First-principles data

Crystal, System, Functional, Remark, Quadrupole coupling C_Q of ²H [MHz], Field-gradient asymmetry η
a-InGaZnO (In:Ga:Zn = 2:1:1), "H atom (of a hydroxyl; nearest O at 1.006 and 1.60 Å; its O has Zn at 1.97 Å (which has 4 O), Zn at 2.02 Å (4 O), In at 2.24 Å (6 O)) at interstitial H (charge +1; as a hydroxyl; nearest metals Zn at 2.2 Å, Ga at 2.4 Å, Zn at 2.4 Å, In at 2.6 Å and In at 2.8 Å)", LAK on r²SCAN geometries, "such values missed their lab check, which had only other elements; a learned potential made the glass", 0.169, 0.08
amorphous In-Ga oxide (In:Ga = 1:1), "H atom (neighbours In at 1.88 Å (which has 5 O), In at 2.00 Å (5 O); nearest O at 2.58 and 2.69 Å) at an O vacancy holding one H (charge +1; as H on metal; the missing O was bonded to 2 In and 1 Ga; nearest metals In at 1.8 Å, In at 2.0 Å, Ga at 2.8 Å, In at 3.6 Å and Ga at 3.7 Å)", r2SCAN meta-GGA, "such values missed their lab check, which had only other elements; a learned potential made the glass; includes a lasting rearrangement of the glass", 0.038, 0.67
a-InGaZnO (In:Ga:Zn = 1:3:6), "H atom (of a hydroxyl; nearest O at 0.966 and 2.18 Å; its O has Zn at 2.08 Å (which has 5 O), Zn at 2.15 Å (5 O), In at 2.32 Å (6 O)) at interstitial H (charge +1; as a hydroxyl; nearest metals Zn at 2.5 Å, Zn at 2.5 Å, Zn at 2.5 Å, In at 2.6 Å and Zn at 3.1 Å)", LAK on r²SCAN geometries, "such values missed their lab check, which had only other elements; a learned potential made the glass", 0.304, 0.03
amorphous form of Ga2O3, "H atom (neighbours Ga at 1.72 Å (which has 4 O), Ga at 1.78 Å (4 O); nearest O at 2.48 and 2.53 Å) at an O vacancy holding one H (charge -1; as H on metal; the missing O was bonded to 3 Ga; nearest metals Ga at 1.8 Å, Ga at 1.9 Å, Ga at 2.4 Å, Ga at 3.3 Å and Ga at 3.6 Å)", HSE06 on r²SCAN geometries, "such values missed their lab check, which had only other elements; a learned potential made the glass; metals trap two of the electrons, and in HSE06 such forms are almost never as stable as charge +1", 0.083, 0.02
low-density a-InGaZnO4 (ρ = 5.53 g/cm³), "H atom (neighbours Ga at 1.54 Å (which has 3 O); nearest O at 2.50 and 2.73 Å) at interstitial H (charge -1; as H on metal; nearest metals Ga at 1.5 Å, Ga at 2.5 Å, Ga at 2.6 Å, Zn at 3.2 Å and Ga at 3.4 Å)", HSE06 on r²SCAN geometries, "such values missed their lab check, which had only other elements; a learned potential made the glass; usually not the lowest form at this charge; includes a lasting rearrangement of the glass", 0.087, 0.08
amorphous In2O3, "H atom (neighbours In at 1.86 Å (which has 5 O), In at 1.87 Å (5 O); nearest O at 2.40 and 2.54 Å) at interstitial H (charge -1; as H on metal; nearest metals In at 1.9 Å, In at 1.9 Å, In at 2.7 Å, In at 2.7 Å and In at 3.4 Å)", LAK on r²SCAN geometries, "such values missed their lab check, which had only other elements; a learned potential made the glass; usually not the lowest form at this charge; includes a lasting rearrangement of the glass", 0.075, 0.10
amorphous Ga-Zn-O with Ga:Zn = 1:2, "H atom (neighbours Ga at 1.62 Å (which has 4 O), Zn at 1.69 Å (2 O); nearest O at 2.42 and 2.52 Å) at an O vacancy holding two H (charge 0; as two H on metals; the missing O was bonded to 1 Ga and 3 Zn; nearest metals Zn at 1.6 Å, Ga at 1.9 Å, Zn at 1.9 Å, Zn at 3.0 Å and Zn at 3.2 Å)", LAK on r²SCAN geometries, "such values missed their lab check, which had only other elements; a learned potential made the glass", 0.103, 0.10
amorphous Ga-Zn-O with Ga:Zn = 1:5, "H atom (of a hydroxyl; nearest O at 0.988 and 1.86 Å; its O has Ga at 1.89 Å (which has 4 O), Zn at 1.96 Å (4 O)) at interstitial H (charge +1; as a hydroxyl; nearest metals Ga at 2.3 Å, Zn at 2.6 Å, Ga at 2.7 Å, Zn at 2.9 Å and Zn at 3.1 Å)", HSE06 on r²SCAN geometries, "such values missed their lab check, which had only other elements; a learned potential made the glass", 0.230, 0.08
a-InGaZnO (In:Ga:Zn = 1:1:4), "H atom (neighbours Zn at 1.63 Å (which has 3 O), Ga at 1.85 Å (4 O); nearest O at 2.50 and 2.60 Å) at an O vacancy holding one H (charge -1; as H on metal; the missing O was bonded to 1 In, 1 Ga and 2 Zn; nearest metals Zn at 1.6 Å, In at 1.6 Å, Zn at 2.1 Å, Zn at 2.4 Å and Ga at 2.9 Å)", LAK on r²SCAN geometries, "such values missed their lab check, which had only other elements; a learned potential made the glass; it may ionize in a larger cell; metals trap two of the electrons, and in HSE06 such forms are almost never as stable as charge +1", 0.051, 0.65
a-InGaZnO (In:Ga:Zn = 2:1:2), "H atom (of a hydroxyl; nearest O at 0.998 and 1.64 Å; its O has Zn at 2.09 Å (which has 4 O), In at 2.19 Å (6 O), In at 2.20 Å (6 O)) at interstitial H (charge +1; as a hydroxyl; nearest metals In at 2.6 Å, Zn at 2.7 Å, In at 2.7 Å, In at 2.7 Å and In at 2.8 Å)", r2SCAN meta-GGA, "such values missed their lab check, which had only other elements; a learned potential made the glass", 0.193, 0.07
a-InGaZnO (In:Ga:Zn = 3:1:2), "H atom (neighbours In at 1.74 Å (which has 4 O); nearest O at 2.37 and 2.60 Å) at interstitial H (charge -1; as H on metal; nearest metals In at 1.7 Å, Zn at 2.4 Å, Zn at 2.4 Å, Zn at 2.5 Å and In at 2.8 Å)", LAK on r²SCAN geometries, "such values missed their lab check, which had only other elements; a learned potential made the glass; usually not the lowest form at this charge", 0.060, 0.11
a-InGaZnO (In:Ga:Zn = 1:4:1), "H atom (neighbours In at 1.86 Å (which has 5 O), In at 1.99 Å (5 O); nearest O at 2.59 and 2.77 Å) at interstitial H (charge -1; as H on metal; nearest metals In at 1.9 Å, In at 2.0 Å, Zn at 2.8 Å, In at 2.9 Å and Ga at 3.2 Å)", LAK on r²SCAN geometries, "such values missed their lab check, which had only other elements; a learned potential made the glass; usually not the lowest form at this charge", 0.050, 0.43
amorphous In-Ga-O with In:Ga = 1:2, "H atom (of a hydroxyl; nearest O at 0.972 and 2.10 Å; its O has Ga at 1.95 Å (which has 5 O), In at 2.29 Å (5 O)) at interstitial H (charge -1; as a hydroxyl; nearest metals Ga at 2.4 Å, In at 2.5 Å, In at 2.8 Å, Ga at 2.9 Å and Ga at 3.0 Å)", r2SCAN meta-GGA, "such values missed their lab check, which had only other elements; a learned potential made the glass; it may ionize in a larger cell; metals trap two of the electrons, and in HSE06 such forms are almost never as stable as charge +1", 0.277, 0.04
a-InGaZnO (In:Ga:Zn = 5:1:3), "H atom (neighbours In at 1.79 Å (which has 5 O), In at 2.38 Å (5 O); nearest O at 2.79 and 2.96 Å) at an O vacancy holding two H (charge 0; as two H on metals; the missing O was bonded to 3 In and 1 Zn; nearest metals In at 2.0 Å, In at 2.5 Å, Zn at 2.5 Å, In at 2.7 Å and In at 2.8 Å)", r2SCAN meta-GGA, "such values missed their lab check, which had only other elements; a learned potential made the glass; includes a lasting rearrangement of the glass", 0.055, 0.12
amorphous In-Ga-Zn oxide (In:Ga:Zn = 3:1:1), "H atom (neighbours In at 1.86 Å (which has 4 O), Zn at 2.05 Å (3 O); nearest O at 2.73 and 2.82 Å) at an O vacancy holding two H (charge +2; as one H on metal and a hydroxyl; the missing O was bonded to 2 In and 2 Zn; nearest metals In at 2.0 Å, Zn at 2.2 Å, In at 2.4 Å, Zn at 2.7 Å and Zn at 3.1 Å)", HSE06 on r²SCAN geometries, "such values missed their lab check, which had only other elements; a learned potential made the glass", 0.039, 0.52
a-InGaZnO (In:Ga:Zn = 2:2:1), "H atom (of a hydroxyl; nearest O at 0.992 and 1.65 Å; its O has In at 2.17 Å (which has 5 O), In at 2.30 Å (6 O), In at 2.52 Å (6 O)) at interstitial H (charge -1; as a hydroxyl; nearest metals In at 2.6 Å, Ga at 2.7 Å, In at 2.8 Å, In at 2.9 Å and In at 2.9 Å)", HSE06 on r²SCAN geometries, "such values missed their lab check, which had only other elements; a learned potential made the glass; the structure isn't a minimum in HSE06; metals trap two of the electrons, and in HSE06 such forms are almost never as stable as charge +1; includes a lasting rearrangement of the glass", 0.208, 0.04
a-InGaZnO (In:Ga:Zn = 4:1:1), "H atom (of a hydroxyl; nearest O at 0.973 and 2.50 Å; its O has In at 2.12 Å (which has 6 O), Zn at 2.13 Å (5 O), In at 2.31 Å (6 O)) at interstitial H (charge -1; as a hydroxyl; nearest metals In at 2.5 Å, Zn at 2.6 Å, In at 2.7 Å, In at 2.7 Å and In at 3.0 Å)", r2SCAN meta-GGA, "such values missed their lab check, which had only other elements; a learned potential made the glass; it may ionize in a larger cell; metals trap two of the electrons, and in HSE06 such forms are almost never as stable as charge +1", 0.276, 0.04
amorphous In-Ga-O with In:Ga = 3:1, "H atom (of a hydroxyl; nearest O at 0.972 and 2.53 Å; its O has In at 2.15 Å (which has 6 O), In at 2.19 Å (5 O)) at interstitial H (charge -1; as a hydroxyl; nearest metals In at 2.6 Å, In at 2.6 Å, In at 3.2 Å, Ga at 3.2 Å and In at 3.3 Å)", LAK on r²SCAN geometries, "such values missed their lab check, which had only other elements; a learned potential made the glass; it may ionize in a larger cell; metals trap two of the electrons, and in HSE06 such forms are almost never as stable as charge +1", 0.286, 0.04
a-InGaZnO (In:Ga:Zn = 1:3:2), "H atom (neighbours Zn at 1.64 Å (which has 3 O), Zn at 1.71 Å (2 O); nearest O at 2.62 and 2.63 Å) at an O vacancy holding one H (charge -1; as H on metal; the missing O was bonded to 1 In, 1 Ga and 1 Zn; nearest metals Zn at 1.5 Å, Ga at 1.6 Å, In at 2.4 Å, Ga at 3.1 Å and Zn at 3.3 Å)", HSE06 on r²SCAN geometries, "such values missed their lab check, which had only other elements; a learned potential made the glass; the structure isn't a minimum in HSE06; metals trap two of the electrons, and in HSE06 such forms are almost never as stable as charge +1", 0.091, 0.07
a-InGaZnO (In:Ga:Zn = 4:2:3), "H atom (of a hydroxyl; nearest O at 0.977 and 1.86 Å; its O has Zn at 1.89 Å (which has 4 O), Zn at 1.93 Å (4 O)) at interstitial H (charge +1; as a hydroxyl; nearest metals Zn at 2.4 Å, Zn at 2.5 Å, Zn at 2.6 Å, In at 2.8 Å and In at 3.6 Å)", LAK on r²SCAN geometries, "such values missed their lab check, which had only other elements; a learned potential made the glass; includes a lasting rearrangement of the glass", 0.252, 0.08
a-InGaZnO (In:Ga:Zn = 1:2:1), "H atom (of a hydroxyl; nearest O at 0.966 and 2.67 Å; its O has Zn at 2.03 Å (which has 4 O), Zn at 2.05 Å (4 O), Zn at 2.17 Å (3 O)) at an O vacancy holding two H (charge +2; as one H on metal and a hydroxyl; the missing O was bonded to 1 In, 2 Ga and 1 Zn; nearest metals Zn at 1.8 Å, In at 2.0 Å, Ga at 2.4 Å, Ga at 2.8 Å and Ga at 3.2 Å)", r2SCAN meta-GGA, "such values missed their lab check, which had only other elements; a learned potential made the glass; includes a lasting rearrangement of the glass", 0.306, 0.04